First-principles data

Crystal  Symmetry  Case  Functional  Remark  Result  experiment
Ti5TaC5  P-1  neutral Ta-on-Ti antisite (site 2 of 3), 33-atom cell  HSE12s  doubtful: the average over energy may be far from the value at the Fermi level itself, and can even change the other way  mean density of states in a window of roughly ±0.4 eV centred on EF 0.287 states/eV per atom  -
Si4Sn3Ge  P-43m  Ga_Si, 12.5% Ga  DFT (LDA)  -  mean density of states in a window of roughly ±0.4 eV centred on EF 0.179 states/eV per atom  -
Sc3Ti5N8  R-3m  -  DFT-r2SCAN  -  mean density of states in a window of roughly ±0.4 eV centred on EF 0.344 states/eV per atom  -
TiGeO4  Pmc21  Se substituting for O (next to 2 Ge and 1 Ti), 1 in 16  DFT-PBEsol  -  average bond length at the dopant site (3 nearest neighbors) 2.560 Å; volume change per atom 11.29 %  -
TiNbAl6  C2/m  (010) facet, 3.8 Å film  DFT-PBEsol  -  mean density of states in a window of roughly ±0.2 eV centred on EF 0.955 states/eV per atom  -
Y4Ru3Ni  -  (100) film, about 7 Å thick ({110} on the underlying cubic axes), with Co for the outermost Ni  DFT-HSE06  -  spin polarization near the Fermi level 18.73 %; largest atomic spin magnetic moment 1.823 μ_B  -
BaFeCoP2  I-4m2  (100) facet, 3.7 Å film  PET-OMat-S (machine-learned potential)  -  γ_surf 1.18 J/m^2  -
PdCd3  P63/mmc  -  PET-OMat-S (machine-learned potential)  -  formation enthalpy -0.23 eV/atom  -
Nb2Te  P4/nmm  S_Te, 1 in 8  r²SCAN+D3(BJ)  -  ΔE_sub -1.39 eV  -
W2RhCo  I4/mmm  Al_Co, 1 in 8  DFT-PBEsol  -  mean density of states in a window of roughly ±0.4 eV centred on EF 0.645 states/eV per atom  -
In2GaP3  P21  Cd_In (site 2 of 2), 1 in 8  DFT-HSE06  doubtful: it includes the strain energy of another functional's geometry  ΔE_sub 1.42 eV  -
HfTi2AlN  Cmcm  neutral Ti vacancy, 30-atom cell, from the pure elements  PET-OMat-S (machine-learned potential)  -  energy of formation 3.31 eV  -
Ti2Ir3Rh3  P-6m2  -  PBEsol+DMFT  -  largest paramagnetic-state d-shell local moment at long times 0.088 μ_B; largest instantaneous d-shell moment m_inst 1.565 μ_B  -
Te2As2Se  R-3m  ultrathin sheet, 1 layer  PBEsol+D3(BJ)  doubtful: it includes the strain energy of another functional's geometry  formation enthalpy 0.06 eV/atom  -
Mn2Pd6Sn  P-1  Ti_Mn, 1 in 8  DFT-r2SCAN  doubtful: it includes the strain energy of another functional's geometry  ΔE_sub -0.70 eV  -
Ba4PdZn3  Pmm2  neutral V_Pd, 32-atom cell, from the pure elements  DFT-HSE06  doubtful: it includes the strain energy of another functional's geometry  energy of formation 1.81 eV  -
RhIn4  P2/m  neutral In interstitial, 30-atom cell  r²SCAN+SOC  -  mean density of states in a window of roughly ±0.4 eV centred on EF 0.472 states/eV per atom  -
K3NaP2O6F2  P-3m1  neutral V_F, 42-atom cell  DSH  -  calculated maximum bandgap in the neighbourhood of the Fermi energy 5.729 eV; calculated energy gap between occupied and unoccupied states 5.729 eV; total magnetic moment per cell 1 μ_B; largest atomic spin magnetic moment 0.108 μ_B  -
LaAs2  P21/c  (001) facet, 5.1 Å film  DFT-r2SCAN  doubtful: the gap is so narrow that the bands may be crossed or inverted  calculated band-gap energy 0.12 eV  -
TiIn2  Cmmm  (100) facet, 8.5 Å film  DFT-PBEsol  -  mean density of states in a window of roughly ±0.2 eV centred on EF 0.910 states/eV per atom  -
BaZnGa  P63/mmc  (11-20) facet, 6.5 Å film  DFT-HSE06  -  vacuum work function 2.91 eV  -
Ta2Ni2GeSi  Pmc21  (010) facet, 21.2 Å film  DFT-r2SCAN  -  mean density of states in a window of roughly ±0.2 eV centred on EF 0.660 states/eV per atom  -
LaZnPO  P4/nmm  (100) facet, 12.0 Å film  r²SCAN+rVV10  -  conduction band minimum below the vacuum level 2.62 eV  -
Mo2Ru3Co3  Amm2  neutral Mo-on-Co antisite (site 2 of 2), 32-atom cell, from the pure elements  BEEF-vdW  doubtful: it includes the strain energy of another functional's geometry  energy of formation 0.95 eV  -
Na3GaI4  I4/mmm  (100) facet, 9.6 Å film  MACE-MPA-0 (machine-learned potential)  -  γ_surf 0.08 J/m^2  -
Cu2Ni3Ge2  R-3m  (0001) facet, 12.3 Å film  DFT-PBEsol  -  mean density of states in a window of roughly ±0.2 eV centred on EF 0.444 states/eV per atom  -
CdS  P42/mnm  -  GAM  -  shear modulus (VRH average) 14.70 GPa; aggregate Young's modulus Y (VRH) 39.76 GPa; C11 57.21 GPa; C12 34.16 GPa; C13 36.69 GPa; C33 82.27 GPa  CdS (P63mc): shear modulus = 15 GPa, Young's modulus = 45 GPa
LaY2Ni4Zn2  C2/m  (010) facet, 8.2 Å film  vdW-DF3-opt1  -  vacuum work function 3.58 eV  -
CdZn4Se3Te2  C2  -  DFT-HSE06  -  calculated band-gap energy 1.69 eV  -
SrPd2Bi  R-3m  Mg_Bi, 1 in 8  MS1  doubtful  mean density of states in a window of roughly ±0.4 eV centred on EF 0.444 states/eV per atom  -
Mg4CuO5  I4/mmm  (110) surface, 4.2 Å film  DFT-HSE06  doubtful: it includes the strain energy of another functional's geometry  γ_surf 0.76 J/m^2  -
BaSrLa2Ni2O8  Amm2  -  PET-OMAD-S (machine-learned potential)  -  shear modulus (VRH average) 51.40 GPa; aggregate Young's modulus Y (VRH) 136.5 GPa; maximum zone-centre vibrational frequency of the computational cell 561.2 cm^-1; VRH Poisson's ratio 0.328; isotropic aggregate VP 5.465 km/s; S-wave velocity of the polycrystalline material 2.764 km/s  -